{"formula": "BiGaPt2Hf2", "case": "(110)-oriented film, about 9 Å thick, with As for the outermost Bi", "xc": "PBEsol", "work function Φ [eV]": 4.20}
{"formula": "Sn2CuLi2", "case": "(001)-oriented film, about 10 Å thick, with In for the outermost Li", "xc": "PBEsol", "work function Φ [eV]": 4.31}
{"formula": "NiInO3(001) slab", "sg": "Pnma", "case": "10.2 Å film", "xc": "PBEsol", "remark": "doubtful", "work function Φ [eV]": 5.71}
{"formula": "Co8N", "sg": "Fm-3m", "case": "(111) surface, 12.3 Å film", "xc": "r2SCAN", "work function Φ [eV]": 5.17}
{"formula": "ZnSnSSe", "case": "substitutional indium impurity at the zinc site in a sheet, 1 in 9", "xc": "AM05", "remark": "doubtful", "work function Φ [eV]": 4.06}
{"formula": "SnPtSc2(010) slab", "sg": "P2_1/m", "case": "6.6 Å film", "xc": "r2SCAN+SOC", "work function Φ [eV]": 3.78}
{"formula": "BaAu4As2", "case": "(100) film, about 12 Å thick (on the ordered crystal's own axes), with Hg for the outermost Au", "xc": "r2SCAN", "work function Φ [eV]": 4.39}
{"formula": "Al3Ga3Y2(10-11) slab", "sg": "R-3m", "case": "10.4 Å film", "xc": "MS0", "work function Φ [eV]": 3.51}
{"formula": "PtRh2(100) slab", "sg": "I4/mmm", "case": "6.8 Å film", "xc": "WC", "work function Φ [eV]": 4.58}
{"formula": "Sr6Pt2Pd", "sg": "P-31m", "case": "(11-20) surface, 11.0 Å film", "xc": "LDA", "work function Φ [eV]": 1.67}
{"formula": "NiMoB2", "case": "(001)-oriented film, about 13 Å thick (on the ordered crystal's own axes)", "xc": "TM", "work function Φ [eV]": 4.59}
{"formula": "Au2Zr", "case": "(110)-oriented film, about 10 Å thick, with Ag for the outermost Au", "xc": "WC", "work function Φ [eV]": 4.43}
{"formula": "Fe3Al2Ge", "sg": "P63/mmc", "case": "(10-10) surface, 4.2 Å film", "xc": "r2SCAN", "work function Φ [eV]": 4.37}
{"formula": "Y3La2(11-20) slab", "sg": "R-3m", "case": "7.2 Å film", "xc": "HSE06", "work function Φ [eV]": 2.92}
{"formula": "Pd2Pt4V(100) slab", "sg": "C2/m", "case": "8.6 Å film", "xc": "HSE06", "work function Φ [eV]": 4.95}
{"formula": "AuNi(110) slab", "sg": "P4/nmm", "case": "8.0 Å film", "xc": "HSE06", "remark": "doubtful: the cells may be in different spin or electronic states, so their differences needn't come from the stated change", "work function Φ [eV]": 4.56}
{"formula": "Ga3NAsSb(100) slab", "sg": "Imm2", "case": "3.7 Å film", "xc": "LDA", "work function Φ [eV]": 4.65}
{"formula": "AlNiRuMg(110) slab", "sg": "F-43m", "case": "12.6 Å film", "xc": "optB88-vdW", "work function Φ [eV]": 4.22}
{"formula": "Ti2Sn", "sg": "P63/mmc", "case": "(10-10) surface, 16.3 Å film", "xc": "PBEsol", "work function Φ [eV]": 4.22}
{"formula": "Mo6W5V(001) slab", "sg": "Immm", "case": "19.9 Å film", "xc": "PBEsol", "work function Φ [eV]": 4.74}
{"formula": "Ga3ZnY(100) slab", "sg": "I4mm", "case": "10.4 Å film", "xc": "HSE06", "work function Φ [eV]": 4.08}
{"formula": "Rh6Nb7(10-11) slab", "sg": "R-3m", "case": "8.9 Å film", "xc": "r2SCAN+SOC", "work function Φ [eV]": 4.23}
{"formula": "SnGeTe3", "sg": "P-31m", "case": "sheet, 3 layers", "xc": "HSE06", "work function Φ [eV]": 4.99}
{"formula": "Zn5Hf4Ca(110) slab", "sg": "P4/mmm", "case": "9.4 Å film", "xc": "HSEsol", "work function Φ [eV]": 3.98}
{"formula": "Mo2NbSe4Te2", "case": "substitutional tungsten impurity at the molybdenum site (next to 6 Se) in a sheet, 1 in 6", "xc": "r2SCAN+rVV10", "remark": "doubtful: the cells may differ in a second way, such as a distortion that only some of them made, so their differences needn't come from the stated change", "work function Φ [eV]": 5.38}
{"formula": "Pt4Mo(110) slab", "sg": "I4/mmm", "case": "7.7 Å film", "xc": "v2-sregTM", "work function Φ [eV]": 5.16}
{"formula": "Rh3Ir2(010) slab", "sg": "P2_1/m", "case": "3.8 Å film", "xc": "r2SCAN", "work function Φ [eV]": 5.37}
{"formula": "NbWMo2", "sg": "F-43m", "case": "(110) surface, 6.7 Å film", "xc": "MS-PBEl", "work function Φ [eV]": 4.58}
{"formula": "GaAg2Sr2(100) slab", "sg": "C2/c", "case": "20.0 Å film", "xc": "PBEsol", "work function Φ [eV]": 2.46}
{"formula": "Ni3C(11-20) slab", "sg": "P6_322", "case": "9.0 Å film", "xc": "r2SCAN+rVV10", "work function Φ [eV]": 4.66}
{"formula": "YMg5", "case": "(101)-oriented film, about 13 Å thick ({301} on the underlying tetragonal axes), with Ca for the outermost Mg", "xc": "HSE06", "work function Φ [eV]": 2.94}
{"formula": "ZrNi2Sn", "sg": "P63/mmc", "case": "(10-10) surface, 7.3 Å film", "xc": "r2SCAN+rVV10", "work function Φ [eV]": 3.95}